First-principles data

N at the Σ3 (112)[1-10] symmetric tilt grain boundary in bcc Ta (one solute atom per 0.80 nm²) was studied in RPBE (remark: the same calculation in r2SCAN missed its lab check), where its E$_{seg}$,min (from a bulk Ta interstitial site, negative if bound) equals -0.38 eV.